First-principles data

The initial uptake of bis(ethylcyclopentadienyl)ruthenium after the inhibitor trimethoxy(propyl)silane (100 Pa; a layer with a one-molecule gap in each cell wherever it stays) on bare Ru(0001) versus amorphous Si3N4 with 4.3 NH2 and 4.3 NH per nm² (precursor at 10 Pa) was studied in transition-state theory on r2SCAN+rVV10 (no better than guessing on published processes) (remark: this method missed its lab check on sticking probabilities; first steps on ideal surfaces, not a film's selectivity; one patch of a glass that a learned potential made; the slab has a lower form; this approach missed its lab check on selectivity; uptake on Si3N4 is rough), where its log10 of the ratio of the uptake rate on Ru(0001) to that on Si₃N₄ at 150 °C equals 24.2, its log10 of the ratio of the uptake rate on Ru(0001) to that on Si₃N₄ at 250 °C equals 20.6 and its log10 of the ratio of the uptake rate on Ru(0001) to that on Si₃N₄ at 350 °C equals 18.1.